Computed values

CsRbSbF5 [Cmcm] was studied in r2SCAN shifted to the HSE06 gap, where its refractive index at long wavelengths equals 1.57, its electronic permittivity equals 2.45, its refractive index at 589 nm equals 1.58, its birefringence at long wavelengths equals 0.054, its birefringence at 589 nm equals 0.058 and its Abbe number equals 45.
Within DFT (r2SCAN), orthorhombic YRhIn2 [#63] is found to have a plasma frequency of 4.38 eV, a rms Fermi velocity of 5.38 ×10⁵ m/s, a resistivity times mean free path of 14.6 ×10⁻¹⁶ Ω m², a lowest plasma frequency of 4.12 eV, a highest plasma frequency of 4.72 eV and a resistivity times mean free path along best axis of 12.2 ×10⁻¹⁶ Ω m².
tetragonal Ba2PdGa10 [#139] was studied in DFT (r2SCAN), where its plasma frequency equals 4.15 eV, its rms Fermi velocity equals 6.73 ×10⁵ m/s, its resistivity times mean free path equals 20.4 ×10⁻¹⁶ Ω m², its lowest plasma frequency equals 2.57 eV, its highest plasma frequency equals 4.75 eV and its resistivity times mean free path along best axis equals 16.1 ×10⁻¹⁶ Ω m².
monoclinic Sc2ZnSi2 [#12] was studied in DFT (r2SCAN), where its colour CIELAB (L*) equals 75, its colour CIELAB (a*) equals 0.00, its colour CIELAB (b*) equals -1 and its colour CIELAB (C*) equals 1.